First-principles data

GeSi2N4 (space group Pm), +2.4% biaxial strain in the (100) plane, other dimensions held; GFN1-xTB (tight binding); mh* (harmonic average over directions) 1.978 m_0; strain energy 16.37 meV per atom; ⟨σ∥⟩ (tension positive) 8.831 GPa
monoclinic zinc indium aluminum oxide (Zn2InAl3O8) (space group Cm); LDA (remark: doubtful); mh* (harmonic average over directions) 1.215 m_0
tetragonal Pb5STe4 (space group I4/mmm), (001) biaxial strain, ε∥ = +2%, ε⊥ = 0; r2SCAN; mh* (harmonic average over directions) 0.132 m_0
cubic cadmium zinc indium oxide (CdZnIn4O8) (space group F-43m); optB88-vdW (remark: doubtful); mh* (harmonic average over directions) 3.528 m_0
HfO2 (space group P42/nmc); PBEsol+U (remark: doubtful); mh* (harmonic average over directions) 1.245 m_0
monoclinic scandium indium aluminum oxide (ScIn2AlO6) (space group Cm), +2% (010) biaxial strain; r²SCAN+D3(BJ); mh* (harmonic average over directions) 2.573 m_0; strain energy 9.895 meV per atom; ⟨σ∥⟩ (tension positive) 6.657 GPa
trigonal Ga6PAs5 (space group P3m1); r2SCAN; mh* (harmonic average over directions) 0.164 m_0
KBaTiNbO6 (space group F-43m); PBEsol (remark: doubtful); mh* (harmonic average over directions) 1.324 m_0
monoclinic InAlNa2Si4O12 (space group C2), +2.4% (001) biaxial strain; PBE; mh* (harmonic average over directions) 3.455 m_0; strain energy 6.223 meV per atom; ⟨σ∥⟩ (tension positive) 3.578 GPa
tetragonal Ge2HfSnO6 (space group P4/mmm); PBEsol (remark: doubtful); mh* (harmonic average over directions) 1.666 m_0
trigonal tungsten molybdenum telluride (WMoTe4) (space group P-3m1), +0.8% (0001) biaxial strain; rev-vdW-DF2; mh* (harmonic average over directions) 1.458 m_0; strain energy 1.451 meV per atom; ⟨σ∥⟩ (tension positive) 1.184 GPa
monoclinic copper gallium bromide (CuGaBr4) (space group P2/m); PBEsol+D3(BJ) (remark: doubtful: the gap is so narrow that the bands may be inverted); mh* (harmonic average over directions) 1.523 m_0